Calculated properties

compound & space group & method & result \\
\hline
hexagonal Ga5FeY3 & P-62m & SOGGA & magnetic moment 0.2 μB/atom \\
tetragonal F & I4/m & B1WC & calculated smallest direct gap 5.965 eV \\